{"compound": "beta-Si3N4", "system": "(0001)-oriented surface, 5.9 Å slab", "method": "PBE", "electron affinity [eV]": 3.88, "expt.": "Si3N4 (amorphous): electron affinity = 2 eV"}
{"compound": "monoclinic PbGeO3", "space_group": "No. 12", "system": "(001)-oriented surface, 20.1 Å slab", "method": "LDA", "electron affinity [eV]": 4.50}
{"compound": "wurtzite GaP", "system": "(11-20)-oriented surface, 7.7 Å slab", "method": "PBEsol", "electron affinity [eV]": 3.88, "expt.": "GaP (F-43m): electron affinity = 3.61 eV"}
{"compound": "monoclinic BiSbTe3", "space_group": "No. 12", "system": "nanosheet, 2-layer stack", "method": "HSE06@PBE", "electron affinity [eV]": 4.17}
{"compound": "cubic KCsS", "space_group": "No. 216", "system": "(110)-oriented surface, 5.5 Å slab", "method": "PBE+D3(BJ)", "electron affinity [eV]": 1.30}
{"compound": "InGa2SbAs2", "space_group": "P3m1", "system": "(11-20) surface, 6.4 Å film", "method": "AM05", "electron affinity [eV]": 4.34}
{"compound": "wurtzite AlP", "space_group": "No. 186", "system": "(11-20)-oriented surface, 9.7 Å slab", "method": "r²SCAN", "electron affinity [eV]": 3.84}
{"compound": "GaInSe2", "system": "nanosheet", "method": "revTPSS", "remark": "doubtful", "electron affinity [eV]": 4.02}
{"compound": "trigonal MgSiN2", "space_group": "No. 156", "system": "(11-20)-oriented surface, 9.3 Å slab", "method": "PBEsol", "electron affinity [eV]": 2.97}
{"compound": "orthorhombic TiGeO4", "space_group": "No. 65", "system": "(010)-oriented surface, 9.6 Å slab", "method": "LDA+U", "electron affinity [eV]": 6.57}
{"compound": "ε-In2S3", "system": "(0001)-oriented surface, 8.8 Å slab", "method": "LDA", "electron affinity [eV]": 5.33}
{"compound": "Hf3Zr2S9Se", "space_group": "Cm", "system": "sheet, 1 layer", "method": "PBE0@PBE", "electron affinity [eV]": 4.39}
{"compound": "β-ThCl4", "system": "(110)-oriented surface, 17.9 Å slab", "method": "r²SCAN", "electron affinity [eV]": 4.46}
{"compound": "Sb2Se2Te", "space_group": "R3m", "system": "sheet, 3 layers", "method": "PBE+D3(BJ)", "remark": "doubtful", "electron affinity [eV]": 4.21}
{"compound": "Bi2SbAsSeTe5", "space_group": "Pm", "system": "sheet, 1 layer", "method": "HSE06@PBE", "electron affinity [eV]": 4.27}
{"compound": "SiS2", "space_group": "P42/nmc", "system": "sheet, 3 layers", "method": "PBE+D3(BJ)", "electron affinity [eV]": 3.96}
{"compound": "MgIn2HfO6", "space_group": "P-3m1", "system": "(11-20) surface, 3.5 Å film", "method": "r²SCAN", "electron affinity [eV]": 3.81}
{"compound": "rhombohedral WSSe", "space_group": "No. 160", "system": "nanosheet, 2-layer stack", "method": "r²SCAN", "remark": "doubtful", "electron affinity [eV]": 4.62}
{"compound": "tetragonal PbF4", "space_group": "No. 139", "system": "nanosheet, layer count 1", "method": "HSE06@PBE", "electron affinity [eV]": 7.42}
{"compound": "monoclinic InSc2N3", "space_group": "No. 12", "system": "(100)-oriented surface, 13.6 Å slab", "method": "PBEsol", "electron affinity [eV]": 3.39}
{"compound": "orthorhombic InAgS2", "system": "(010)-oriented surface, 4.1 Å slab", "method": "LDA", "electron affinity [eV]": 4.28}
{"compound": "trigonal HfSSe", "space_group": "No. 156", "system": "nanosheet, 5-layer stack", "method": "HSE06@PBE", "remark": "doubtful: the k-mesh, or the interpolation on it, may be too coarse", "electron affinity [eV]": 4.85}
{"compound": "LiZnP", "space_group": "F-43m", "system": "(110) surface, 6.1 Å film", "method": "PBE+D3(BJ)", "electron affinity [eV]": 3.47}
{"compound": "GaAlO3", "space_group": "R-3", "system": "(11-20) surface, 7.4 Å film", "method": "HSE06@PBE", "electron affinity [eV]": 4.49}
{"compound": "CdI2-type HfSe2", "system": "nanosheet, 4-layer stack", "method": "LDA", "electron affinity [eV]": 5.35}
{"compound": "tetragonal ScYN2", "space_group": "No. 129", "system": "(100)-oriented surface, 8.4 Å slab", "method": "PBE", "electron affinity [eV]": 2.77}
{"compound": "alpha-Ge", "system": "(110)-oriented surface, d_slab = 10.2 Å, hydrogen termination", "method": "r²SCAN", "electron affinity [eV]": 3.43}
{"compound": "rhombohedral BiSbSeTe2", "space_group": "No. 160", "system": "nanosheet, layer count 1", "method": "LAK", "remark": "doubtful", "electron affinity [eV]": 4.07}
{"compound": "rhombohedral Pb2SSe", "space_group": "No. 166", "system": "(11-20)-oriented surface, 8.6 Å slab", "method": "PBEsol", "electron affinity [eV]": 3.51}
{"compound": "AlSb", "space_group": "F-43m", "system": "(110) surface, 4.4 Å film", "method": "LDA", "electron affinity [eV]": 3.87, "expt.": "electron affinity = 3.6 eV (single crystal, (110) face, 300 K)"}
{"compound": "rhombohedral InCdScO4", "space_group": "No. 160", "system": "(11-20)-oriented surface, 8.5 Å slab", "method": "LDA", "electron affinity [eV]": 4.16}
{"compound": "1T-PtS2", "system": "nanosheet, layer count 1", "method": "rev-vdW-DF2", "electron affinity [eV]": 4.78}